Computed values

orthorhombic WIrCo2(110) slab (Cmcm), 9.1 Å film / r2SCAN / average nearest-neighbor distance ⟨d_NN⟩: 2.514 Å / height difference between the highest and lowest nuclei in the film: 7.584 Å / separation of the closest pair of atoms: 2.474 Å
hexagonal Ni2Cu3Al3 (P-62m) / MACE-MPA-0 (machine-learned potential) (remark: without LO-TO splitting) / highest-frequency Γ mode without LO–TO splitting: 348 cm-1
trigonal MnNiSe2 (P-3m1), neutral Ar interstitial, 36-atom cell / r2SCAN (remark: doubtful) / largest atomic shift in the host crystal: 3.014 Å
orthorhombic Hf2Ti2Al3 (Cmmm), neutral Al-on-Hf antisite, 28-atom cell / vdW-DF-cx / D(E) averaged from about 0.4 eV below to about 0.4 eV above E_F: 0.654 states/eV per atom
orthorhombic CsBeF3(100) slab (P2_12_12_1), 9.6 Å film / HSE06 / conduction band minimum below the vacuum level: 0.58 eV
tetragonal LaAu3In4 (P4/mmm), neutral native In interstitial, 32-atom cell / HSE12 / D(E) averaged from about 0.4 eV below to about 0.4 eV above E_F: 0.281 states/eV per atom
BaSrGeO4 (P21/m) / PBEsol / calculated widest band gap in the vicinity of the Fermi level: 3.817 eV / calculated ε(lowest unoccupied) − ε(highest occupied): 3.817 eV
Ir3Zn (I4/mmm), Cd substituting for Zn, 1 in 8 / r2SCAN / lattice parameter along the a axis: 3.854 Å / cell parameter along the c axis: 7.610 Å / ⟨d_NN⟩ (dopant site, 12-fold coordination): 2.754 Å / relative variation of the volume per atom: 1.103 %
tetragonal CoPdSi(100) slab (P4/nmm), 3.5 Å film / r2SCAN+rVV10 (remark: doubtful: it includes the strain energy of another functional's geometry) / surface energy σ: 2.17 J/m²
CrIr2Rh (P4/mmm), neutral Rh vacancy, 32-atom cell, from the pure elements / PBEsol / defect formation enthalpy ΔH_f: 3.07 eV
CsVS3, (100) film, about 10 Å thick (on the ordered crystal's own axes), with Se for the outermost S / PBEsol+DMFT / largest lasting magnetic moment of any d shell in the paramagnetic regime: 0.602 Bohr magnetons / largest instantaneous d-electron local moment: 1.843 Bohr magnetons
tetragonal MnPt2Al(110) slab (P4/mmm), 16.1 Å film / PET-OMat-S (machine-learned potential) (remark: not the ground state) / surface energy σ: 1.52 J/m²
orthorhombic Cd2Zn3S3Se2 (Imm2), neutral Cd vacancy (next to 4 S), 30-atom cell / r2SCAN (remark: doubtful: the moment doesn't fit the electron count, so bands are partly filled on this k-mesh) / total spin magnetic moment of the cell: 1.53 Bohr magnetons / maximum atom-resolved spin moment: 0.184 Bohr magnetons
IrCo8Ni3 (P3m1) / r2SCAN / D(E) averaged from about 0.4 eV below to about 0.4 eV above E_F: 0.836 states/eV per atom / spin polarization P close to the Fermi level: -60.32 % / maximum atom-resolved spin moment: 2.030 Bohr magnetons
orthorhombic CaAg4P2 (Cmmm), Si substituting for P, 8.33% Si / HSE06 / D(E) averaged from about 0.4 eV below to about 0.4 eV above E_F: 0.194 states/eV per atom
rhombohedral Ba3UFeSe6 (R-3c), Al substituting for Fe, 1 in 4 / PBEsol (remark: not the ground state) / lattice parameter along the a axis: 12.35 Å / cell parameter along the c axis: 13.71 Å / ⟨d_NN⟩ (dopant site, 6-fold coordination): 2.585 Å / relative variation of the volume per atom: 0.909 %
hexagonal Cu3Ge (copper germanide) (P6_3/mmc), (10-10)-oriented surface, 13.6 Å film / PBEsol+D3(BJ) / WF: 4.67 eV; vs experiment: Cu3Ge (Pmmn): work function 4.47 eV (epitaxial film on sapphire, average value, Kelvin probe force microscopy)
tetragonal Mn2Au3Al(110) slab (P4mm), 4.8 Å film / r2SCAN / surface energy σ: 0.87 J/m²
Ta2AlC MAX phase, Ni substituting for Al, 1 in 8 / PBEsol / D(E) averaged from about 0.4 eV below to about 0.4 eV above E_F: 0.386 states/eV per atom
orthorhombic Ba3CaMg (Cmcm) / HSE06 / calculated electronic band gap: 0.00 eV
trigonal Hf4S4SeTe3 (P3m1), Nb substituting for Hf (next to 3 S and 3 Se), 1 in 12 / rVV10 / D(E) averaged from about 0.4 eV below to about 0.4 eV above E_F: 0.370 states/eV per atom
monoclinic K2HgTe2(010) slab (C2/m), 3.5 Å film / HISS (remark: doubtful: it includes the strain energy of another functional's geometry) / surface energy σ: 0.12 J/m²
wurtzite gallium arsenide (P6_3mc), Ti substituting for Ga, 1 in 24 / PBEsol+DMFT / largest lasting magnetic moment of any d shell in the paramagnetic regime: 1.035 Bohr magnetons / largest instantaneous d-electron local moment: 1.665 Bohr magnetons
tetragonal Ta4GaB(110) slab (P4/mcc), 8.5 Å film / HSE12 / WF: 4.05 eV